Calculated properties

compound, space group, system, expt., method, remark, result
Mg3AlBS6, Pmn21, -, -, PET-MAD-S 1.6 (machine-learned potential), -, bulk modulus B 53 GPa
Hf2Al3NbC6 (hafnium aluminum niobium carbide), C2, -, -, MACE-MPA-0 (machine-learned potential), -, shear sound speed (polycrystalline) 3.705 km/s; θ_D from the mean sound velocity 547.2 K
cubic SrF2, -, "(111) slab, 10.0 Å film", -, PBE+D4, -, electron affinity 1.29 eV
ordered Hf0.4Ti0.6N, Immm, "(001) slab, 7.6 Å film", -, DFT (PBEsol), -, density of states within about 0.2 eV of the Fermi energy 0.636 states/eV per atom
Sr2ZrRuO6 (strontium zirconium ruthenium oxide), I4/m, -, -, DFT-LDA, -, density of states within about 0.4 eV of the Fermi energy 0.324 states/eV per atom; spin polarisation near the Fermi level -53.85 %; largest local spin magnetic moment μ_spin 1.240 μB
L12 PtNi3, Pm-3m, "(111) surface, 8.4 Å film", -, DFT (PBE), -, net magnetization 0.64 μB per atom
VMn intermetallic, Pm-3m, "(110) slab, 8.1 Å film", -, DFT-LDA, doubtful, work function Φ 5.08 eV
scheelite ZrGeO4, -, "neutral germanium on the zirconium site (Ge_Zr), 24-atom cell", -, DFT (PBEsol), -, average outward relaxation of the first-neighbor shell around the defect -0.044 angstrom; maximum host-atom displacement 0.207 angstrom
Zn4S3Te, P3m1, -, -, Stillinger-Weber (force field), -, bulk modulus B 107 GPa
CoNi3Si8 (cobalt nickel silicide), P4/mmm, "substitutional iron impurity at the nickel site (Fe_Ni) (site 1 of 2), 1 in 12", -, DFT (PBE), -, energy of substitution -0.72 eV
Zr2GeSiO8, I-4, "neutral vacant oxygen site (Va_O) (next to 1 Si), 24-atom cell, from the pure elements", -, WC, doubtful: it includes the strain energy of another functional's geometry, E_form 5.84 eV
corundum-type In2O3, R-3c, -, optical gap = 3.7 eV (corundum (α)), HSE06@PBE, -, calculated largest E_g near the Fermi energy 2.653 eV; calculated HOMO-LUMO gap 2.653 eV
HoScSb2, R-3m, "(11-20) surface, 4.2 Å film", -, DFT (PBEsol), -, work function Φ 4.49 eV
ordered Si0.5Ge0.5, P3m1, "substitutional phosphorus impurity at the silicon site (P_Si), 1 in 18", -, DFT (PBE), -, calculated HOMO-LUMO gap 0.000 eV
BeZnO2, Pmn21, -, -, MACE-MPA-0 (machine-learned potential), -, bulk modulus B 156 GPa
BiSbSeTe2, R3m, "2D sheet, 1 layer", -, PET-OMat-S+D3(BJ) (machine-learned potential), -, formation energy per atom -0.17 eV/atom
wurtzite ZnS, P63mc, -, "band gap = 3.91 eV (2H, 2 K, gap at Gamma)", DFT (PBE), -, calculated energy gap 2.08 eV
ScGaAl2O6 (scandium gallium aluminum oxide), R3, "neutral vacant aluminum site (Va_Al) (site 1 of 2), 40-atom cell", -, DFT (PBEsol), -, net spin magnetic moment per cell 3.001 μB; largest local spin magnetic moment μ_spin 0.263 μB
WGe2 (tungsten germanide), I4/mmm, -, -, DFT-LDA, -, density of states within about 0.2 eV of the Fermi energy 0.282 states/eV per atom; mean magnitude of the group velocity on the Fermi surface 4.634 10⁵ m/s
Ru, -, "(10-10) slab, about 12 Å thick, with Cu for the outermost Ru", -, DFT (PBEsol), -, density of states within about 0.2 eV of the Fermi energy 1.028 states/eV per atom
TaC (tantalum carbide), P63mc, "neutral vacant carbon site (Va_C) (site 1 of 2), 32-atom cell", -, DFT (PBE), -, average outward relaxation of the first-neighbor shell around the defect -0.159 angstrom; maximum host-atom displacement 0.233 angstrom
CaRh2 intermetallic, Fd-3m, -, -, r2SCAN meta-GGA, -, density of states within about 0.4 eV of the Fermi energy 0.905 states/eV per atom
Ru2Ni3PtAl6 intermetallic, Cm, -, -, r2SCAN meta-GGA, -, V/N 12.7 A^3/atom
ScAl, R-3m, "neutral Sc-on-Al antisite, under +4.5% of biaxial strain in the (111) plane, 32-atom cell", -, r2SCAN meta-GGA, -, density of states within about 0.4 eV of the Fermi energy 0.631 states/eV per atom
Al3PAs2, P3m1, "neutral vacant phosphorus site (Va_P) (site 1 of 2), 36-atom cell, from the pure elements", -, MACE-MPA-0 (machine-learned potential), -, E_form 3.67 eV
PdTe (palladium telluride), -, "(11-20) slab, about 10 Å thick", -, DFT (PBE), -, density of states within about 0.2 eV of the Fermi energy 0.596 states/eV per atom
TiAl intermetallic, P4/nmm, "(100) slab, 8.4 Å film", -, DFT-LDA, -, work function Φ 4.03 eV
Ta2WN3 (tantalum tungsten nitride), P-62m, "(10-10) slab, 17.9 Å film", -, DFT (PBE), doubtful: it includes the strain energy of another functional's geometry, surface energy per unit area 2.44 J/m2
W3MoSi8, P2/m, "neutral W vacancy (site 1 of 2), 24-atom cell, from the pure elements", -, DFT (PBE), doubtful: it includes the strain energy of another functional's geometry, E_form 3.14 eV
PtNiGe2 (platinum nickel germanide), Pmn21, "(100) slab, 5.4 Å film", -, DFT (PBEsol), -, surface energy per unit area 1.51 J/m2
Fe6PtNi intermetallic, Fm-3m, "neutral vacant platinum site (Va_Pt), 32-atom cell, from the pure elements", -, r2SCAN meta-GGA, doubtful: it includes the strain energy of another functional's geometry, E_form 2.74 eV
Fe2CoNi, P4/mmm, -, -, r2SCAN meta-GGA, -, density of states within about 0.2 eV of the Fermi energy 0.945 states/eV per atom; mean magnitude of the group velocity on the Fermi surface 3.060 10⁵ m/s; spin polarisation near the Fermi level -70.89 %; largest local spin magnetic moment μ_spin 2.927 μB